Simulation summary

a freestanding HfO$_{2}$ thin film with (111) surfaces and 5 cation layers derived from the cubic P$\bar{4}$3m structure (with 2 NH in place of 2 O per face in a 44 Å² surface unit cell) was studied in r2SCAN+rVV10 (remark: not checked against measurements; the film left that phase as it relaxed, and what it became depends on the search; sensitive to the arrangement of H), where its average Bader charge per cation in cation layer 1 from the higher-E$_{vac}$ surface equals 2.59 e, its average Bader charge per cation in cation layer 2 from the higher-E$_{vac}$ surface equals 2.65 e, its average Bader charge per cation in cation layer 3 from the higher-E$_{vac}$ surface equals 2.66 e, its average Bader charge per cation in cation layer 4 from the higher-E$_{vac}$ surface equals 2.66 e and its average Bader charge per cation in cation layer 5 from the higher-E$_{vac}$ surface equals 2.60 e.
polar orthorhombic (Pca21) Hf0.5Zr0.5O2 with La on 18.8% of the cation sites and compensating vacancies on 4.69% of the O sites (stress-free, one quasi-random Hf13Zr13La6O61 cell) was studied in DFT (LDA) (remark: not checked against measurements), where its mean optical dielectric constant equals 5.19.
Bis(ethylcyclopentadienyl)ruthenium adsorbed on a full inhibitor layer of butylphosphonic acid (bound by BuPO3H2 + OH* → PC4H10O3* + H2O; 5.4 per nm²), less one molecule per cell, on amorphous Al2O3 with 7.2 OH per nm² (1.11 nm² cell) was studied in r2SCAN+rVV10 (remark: one patch of a glass that a learned potential made; the reference layer relaxed to a lower form; the slab has a lower form), where its shortest C–H distance between the molecule and an inhibitor (C in the molecule, H in the inhibitor) equals 2.38 Å, its h(Ru) of the precursor above the uppermost heavy atom of the unperturbed layer equals -0.4 Å and its Q$_{Bader}$(adsorbate) equals 0.02 e.
A Cl-for-Si substitution in tetragonal dizirconium silicide (I4/mcm) was studied in PBEsol + defect scattering theory (remark: not checked against measurements), where its isotropic average of the dilute-limit defect resistivity per at.% equals 10.4 μΩ cm per at.%.
Within HSE06 on r2SCAN geometries, an O atom (bonded to 2 In and 1 Ga; to 3 In and 1 Ga without the defect; 3.45 Å from the defect) at interstitial H (charge -1; as a hydroxyl; nearest metals Zn at 2.4 Å, Ga at 2.4 Å, Ga at 2.8 Å, Ga at 3.4 Å and Ga at 3.6 Å) in amorphous InGaZnO$_{4}$ cooled from the melt at 270 K/ps (remark: such values missed their lab check; a learned potential made the glass; metals trap two of the electrons, and in HSE06 such forms are almost never as stable as charge +1; includes a lasting rearrangement of the glass) is found to have an electric quadrupole coupling constant C_Q of the O-17 nucleus of 4.72 MHz.
Cl_Sc in ScSi(010) (Sc termination, depth 2.6 Å) (axes c < a < b, Cl relaxes off the site) was studied in BEEF-vdW on rescaled rev-vdW-DF2 geometries (remark: the same calculation in rev-vdW-DF2 missed its lab check on pure metals; run without spin, though it may be magnetic; a whole plane shifted sideways, so it may depend on the slab's size), where its Cl_Sc defect formation energy with chemical potentials fixed by gas-phase HCl minus ½ H$_{2}$ for Cl and the elemental solid for Sc equals 3.85 eV.
A Sb-for-Mg substitution in rutile magnesium fluoride (P4$_{2}$/mnm) was studied in hybrid DFT (HSE06), where its zero-phonon line energy E$_{ZPL}$ for capture of a hole by the defect with charge 0 equals 6.74 eV, its reorganization energy for hole capture by the q = 0 defect equals 1.91 eV, its mean energy of the phonons coupled to hole capture by a centre of charge 0 equals 51 meV, its Huang–Rhys factor S (lower bound, hole capture, q = 0) equals 37.4, its ΔE$_{b}$ (classical, nonradiative hole capture, q = 0) equals 3.04 eV and its E$_{em}$ (radiative h⁺ capture, initial charge 0) equals 4.82 eV.
Within DFT (r2SCAN), S substituting for Si at the (011) twin boundary in C54 TiSi2 (one solute atom per 1.13 nm², with a the shortest axis and c the longest) (remark: not checked against measurements) is found to have a Rice-Wang change in cleavage work per impurity atom (negative when embrittling), impurity at its minimum-energy site on either cleaved surface of -2.00 eV, an areal change in separation energy caused by the solute, for the most favorable site on either fracture surface of -0.28 J m⁻² and a FS segregation energy of the solute from a substitutional site in bulk TiSi$_{2}$, minimum-energy site on either fracture surface (negative = bound) of -1.95 eV.